Calculated properties

## bare Ru(0001), reaction Ti(NMe2)4 → C8H23N4Ti* + H* (by C-H scission; Ti(NMe2)4 = tetrakis(dimethylamido)titanium) at a full inhibitor layer of acetylacetone (enol) (bound by Hacac → C5H7O2* + ½ H2; 2.5 per nm²), 1.57 nm² cell
optB88-vdW//r2SCAN+rVV10 results
remark: not checked against measurements; the inhibitors move aside, over an unknown barrier
transition-state energy relative to the separated reactants: 0.52 eV
E_a from the adsorbed state: 1.63 eV
inhibitor-induced shift in transition-state energy (inhibited minus uninhibited surface, each at its best site): 3.05 eV

## amorphous Si3N4 with 4.3×10¹⁴ cm⁻² NH2 and 4.3×10¹⁴ cm⁻² NH, reaction [C2H2N3]* + HfCl4 → Cl* + [C2H2N3]HfCl3 at a full inhibitor layer of 1,2,4-triazole (bound by triazole + NH2* → C2H2N3* + NH3; 3.4 per nm²), less one molecule per cell,, 1.16 nm² cell
HSE06-D3(BJ)//r2SCAN+rVV10 results
remark: not checked against measurements; from a constrained structure, not a true saddle; its edge-sharing tetrahedra may be unusually reactive; one patch of a glass that a learned potential made; the slab has a lower form
transition-state energy relative to the separated reactants: 0.05 eV
E_a from the adsorbed state: 2.12 eV

## amorphous SiO2 with 4.1×10¹⁴ OH/cm², reaction O-[C8H11O2Si]* + MoO2Cl2 → O-MoOCl2(O[C8H11O2Si])* at a full inhibitor layer of trimethoxy(phenyl)silane (bound by SiPh(OMe)3 + H* → SiC8H11O2* + CH4O; 2.1 per nm²), 1.45 nm² cell
HSE06-D3(BJ)//r2SCAN+rVV10 results
remark: not checked against measurements; one patch of a glass that a learned potential made; the slab has a lower form
transition-state energy relative to the separated reactants: 0.73 eV
E_a from the adsorbed state: 1.41 eV
ΔE_rxn (separated reactants → adsorbed products): -0.71 eV

## amorphous SrTiO3, reaction Sr-O + H2O → Sr-OH + H-O of one molecule with one Sr-O bond, at one 2.59 Å bond picked as typical, with the attacked Sr bonded to 7 O, and the leaving O to 1 Ti and 3 Sr at angles of 89°, 97° and 110° to the bond
r2SCAN+rVV10 results
remark: barely checked against measurements; a learned potential made the glass; other bonds change too; probably about 0.2 eV too low, to judge by coupled cluster on molecules; the search is unsure in glasses with a metal; the attacked bond doesn't fully break
barrier height ΔE‡ relative to the infinitely separated molecule and glass: 0.12 eV
E_a (from the molecule's lowest state next to the bond): 0.25 eV

## P-doped silica glass (PSG, atomic P/Si = 1/8, Si32P4O74 supercell), reaction Si-O + H2O → Si-OH + H-O of one molecule with one Si-O bond, at one 1.62 Å bond picked for a low transition state, with the attacked Si bonded to 4 O, and the leaving O to 2 Si at an angle of 132° to the bond
rev-vdW-DF2 on r2SCAN+rVV10 geometries results
remark: barely checked against measurements; the glass is a bond-switching model; probably about 0.2 eV too low, to judge by coupled cluster on molecules
barrier height ΔE‡ relative to the infinitely separated molecule and glass: 0.24 eV
E_a (from the molecule's lowest state next to the bond): 0.73 eV

## clean (110) surface of tungsten, reaction MoCl5 → MoCl4* + Cl* at a full inhibitor layer of pentanenitrile (bound by BuCN → C5H8N* + ½ H2; 2.7 per nm²), less one molecule per cell,, 1.48 nm² cell
r2SCAN+rVV10 results
remark: not checked against measurements; from a constrained structure, not a true saddle
transition-state energy relative to the separated reactants: -4.99 eV
inhibitor-induced shift in transition-state energy (inhibited minus uninhibited surface, each at its best site): 1.77 eV

## pristine amorphous HfO2, reaction HfCl4 → HfCl3* + Cl*, 1.19 nm² cell
r2SCAN+rVV10 results
remark: this method missed its lab check on barriers; an unconfirmed saddle; one patch of a glass that a learned potential made; other bonds change too
transition-state energy relative to the separated reactants: -3.68 eV

## clean TiN(100) surface, reaction [C4H9S]* + Zr(NMe2)4 → NMe2* + [C4H9S]Zr(NMe2)3 (Zr(NMe2)4 = tetrakis(dimethylamido)zirconium) at a full inhibitor layer of butanethiol (bound by BuSH → C4H9S* + ½ H2; 5.6 per nm²), 1.78 nm² cell
optB88-vdW//r2SCAN+rVV10 results
remark: not checked against measurements; from a constrained structure, not a true saddle; the reference layer relaxed to a lower form
transition-state energy relative to the separated reactants: 5.81 eV
E_a from the adsorbed state: 6.56 eV

## amorphous Ta2O5 with 4.7×10¹⁴ OH/cm², reaction O-[C4H12NSi]* + MoCl5 → O-MoCl4* + [C4H12NSi]Cl at a full inhibitor layer of bis(dimethylamino)dimethylsilane (bound by SiMe2(NMe2)2 + H* → SiC4H12N* + C2H7N; 3.1 per nm²), less one molecule per cell,, 1.27 nm² cell
rev-vdW-DF2//r2SCAN+rVV10 results
remark: not checked against measurements; an unconfirmed saddle; one patch of a glass that a learned potential made; other bonds change too; the slab has a lower form
transition-state energy relative to the separated reactants: 0.79 eV

## amorphous Al2O3 with 7.2×10¹⁴ OH/cm², reaction O-[C3H9Si]* + MoF6 → O-MoF5* + [C3H9Si]F at a full inhibitor layer of (dimethylamino)trimethylsilane (bound by SiMe3(NMe2) + H* → SiC3H9* + C2H7N; 2.7 per nm²), less one molecule per cell,, 1.11 nm² cell
optB88-vdW//r2SCAN+rVV10 results
remark: not checked against measurements; an unconfirmed saddle; one patch of a glass that a learned potential made; the slab has a lower form
transition-state energy relative to the separated reactants: 0.11 eV
E_a from the adsorbed state: 1.07 eV

## clean (111) surface of copper, reaction RuO4 → RuO3* + O* at a full inhibitor layer of (dimethylamino)dimethyl(octyl)silane (bound by SiMe2(nOct)(NMe2) → SiC12H28N* + ½ H2; 1.3 per nm²), less one molecule per cell,, 1.48 nm² cell
rev-vdW-DF2//r2SCAN+rVV10 results
remark: not checked against measurements; its electronic state is in doubt
transition-state energy relative to the separated reactants: -2.12 eV
E_a from the adsorbed state: 0.77 eV
inhibitor-induced shift in transition-state energy (inhibited minus uninhibited surface, each at its best site): -0.32 eV

## hydrogenated amorphous silicon carbonitride (SiCN:H) with 39% H (modelled as Si36N22C28H54), reaction Si-CH3 + H2S → Si-SH + CH4 of one molecule with one Si-CH3 bond, lowest found in a search over such bonds
rev-vdW-DF2 on r2SCAN+rVV10 geometries results
remark: barely checked against measurements; the glass is a bond-switching model; probably about 0.2 eV too low, to judge by coupled cluster on molecules; a higher saddle may lie on the way
barrier height ΔE‡ relative to the infinitely separated molecule and glass: 1.25 eV